DFT results

Crystal  Symmetry  Functional  Formation energy from the elements [eV per atom]
Cs7CaTe5F23  P-1  r2SCANh  -2.6